According to r²SCAN on r²SCAN+rVV10 geometries, a free-standing (101) film of 6 cation layers cut from anatase (I41/amd) TiO2 (2×1 cell, bare, doped with 2 Sm for Ti and 1 O vacancy per 39 Å² cell, dopants in the second cation layer) (remark: the same calculation in r2SCAN+rVV10 missed its lab check) has a segregation energy relative to the film centre, negative if favourable of -0.216 eV per Sm.